Calculated properties

HISS run on Ag2Sc2SSe3 [C2] finished: me* = 0.80 m_0
SG4 run on B2 CoGa [Pm-3m], +2% uniaxial strain along [001], other dimensions held (remark: without LO-TO splitting) finished: highest-frequency Γ mode without LO–TO splitting = 240 cm^-1
PBEsol+SOC run on ZrTiPd [P4/nmm], +0.8% biaxial strain in the (001) plane finished: density of states within about 0.2 eV of the Fermi energy = 0.835 states/eV per atom
AM05 run on Pd5Ge [C2/m] finished: density of states within about 0.2 eV of the Fermi energy = 0.645 states/eV per atom
DFT-r2SCAN run on SrNi2Si2N [I4/mmm], +2% uniaxial strain along [100] finished: c = 11.76 Å, crystal density = 5.226 g/cc, mean nearest-neighbour distance = 2.073 Å, min. N–1NN distance = 1.726 Å, maximum first-shell bond length around nitrogen = 1.726 Å, mean lateral strain ε_lat = -0.556 %
DFT-HSE06 run on CoAuSn [I4/mmm] finished: atomic volume = 17.0 Å³ per atom
DFT-HSE06 run on Ba5PbSr2Ta4O18 [P-6] finished: computed Eg = 4.81 eV
DFT-HSE06 run on NiCuTe [F-43m] finished: atomic volume = 16.5 Å³ per atom
DFT-r2SCAN run on ordered GeS0.5Se0.25Te0.25 [Cm] (remark: doubtful: it relaxed to a cell whose proportions differ from the given one's by over 8%) finished: static dielectric constant κ = 36.7
DFT-PBEsol run on Cu2Al3 [P-3m1], +2% strain along [11-20], no Poisson relaxation (remark: without LO-TO splitting) finished: highest-frequency Γ mode without LO–TO splitting = 351 cm^-1
rSCAN run on ordered Cd0.75Hg0.25SbAs0.25P0.75 [Cm] finished: density of states within about 0.4 eV of the Fermi energy = 0.367 states/eV per atom
DFT-r2SCAN run on SrSnHgO2I2 [Cm] finished: I-site bond distance averaged over the first neighbor shell = 3.437 Å